At the rev-vdW-DF2//r2SCAN+rVV10 level, the reaction Mg(tfac)* + Cl* → Mg vacancy + MgCl(tfac)(g) (tfac = trifluoroacetylacetonate) at a top Mg atom (originally bonded to 5 Cl) on MgCl2(10-14) (1.56 nm² cell) (remark: not checked against measurements) shows an energy change on desorption of the etch product of 2.53 eV.